* Cr2PdC (space group R3m): r2SCAN+SOC orbital magnetic moment of palladium with spins along c 0.001 Bohr magnetons, Pd orbital magnetic moment (spin quantization axis along a) 0.005 Bohr magnetons
* C3H5CuIN3S (space group P21/c): r2SCAN+rVV10 N–H nearest-neighbor distance 1.02 Å, C–H nearest-neighbor distance 1.08 Å, C–N nearest-neighbor distance 1.30 Å, C–S nearest-neighbor distance 1.70 Å, Cu–S nearest-neighbor distance 2.29 Å, Cu–I nearest-neighbor distance 2.60 Å
* La<sub>2</sub>Ag<sub>3</sub>GaAl<sub>4</sub> (space group No. 115): DFT-r2SCAN average partial charge on lanthanum by Bader partitioning 1.49 e, average partial charge on silver by Bader partitioning -1.86 e, average partial charge on gallium by Bader partitioning -1.14 e, average partial charge on aluminum by Bader partitioning 0.94 e
* SrZn<sub>2</sub>Bi<sub>2</sub> (space group No. 139): r2SCAN+rVV10 mean Sr Bader volume 21.8 Å^3, mean Zn Bader volume 20.8 Å^3, mean Bi Bader volume 35.5 Å^3
* spinel Li<sub>2</sub>ZnMn<sub>3</sub>O<sub>8</sub>: r2SCAN+U average partial charge on lithium by Bader partitioning 0.90 e, average partial charge on zinc by Bader partitioning 1.38 e, average partial charge on manganese by Bader partitioning 2.00 e, average partial charge on oxygen by Bader partitioning -1.15 e
* Cs<sub>3</sub>Pb<sub>2</sub>I<sub>7</sub> (space group No. 139): r2SCAN+rVV10 ΔE<sub>hull</sub> 49 meV/atom, cohesion energy 2.81 eV per atom, mass density 4.63 g/cc, spin-orbit-corrected formation energy per atom -1.201 eV per atom
* Ag<sub>2</sub>MnGaS<sub>4</sub> (space group No. 82): DFT-r2SCAN average partial charge on silver by Bader partitioning 0.47 e, average partial charge on manganese by Bader partitioning 1.25 e, average partial charge on gallium by Bader partitioning 1.32 e, average partial charge on sulfur by Bader partitioning -0.88 e
* Sr<sub>2</sub>Gd<sub>2</sub>Ge<sub>2</sub>O (space group No. 139): DFT-r2SCAN ρ × λ (worst axis) 224 ×10⁻¹⁶ Ω m², spin polarization of the current 94 %
* C<sub>28</sub>H<sub>22</sub>N<sub>2</sub>O<sub>18</sub>Sm<sub>2</sub> (space group No. 2): r2SCAN+rVV10 incompressibility 32 GPa
* ErAgP<sub>2</sub>Se<sub>6</sub> (space group No. 163): r2SCAN+rVV10 (remark: 4f levels left out) calculated direct band gap 2.00 eV
* Ca<sub>5</sub>Zn<sub>2</sub>Sn<sub>5</sub> (space group No. 71): DFT-r2SCAN mean imaginary part of the interband dielectric function from 800 to 2500 nm 18
* TiPd<sub>4</sub>Cu (space group No. 12): DFT-r2SCAN ratio of absorption cross-section to particle volume for a small sphere suspended in water at wavelengths of 400 to 700 nm 9.2 μm²/μm³, ratio of absorption cross-section to particle volume for a small sphere suspended in water at wavelengths of 700 to 1350 nm 3.7 μm²/μm³